Compound & Symmetry & Case & Theory & Defect formation enthalpy ΔH$_f$ [eV] \\
\hline
triclinic Sn$_3$AuSb & P1 & neutral oxygen at an interstitial site, 30-atom cell, from the pure elements & PBEsol & -1.69 \\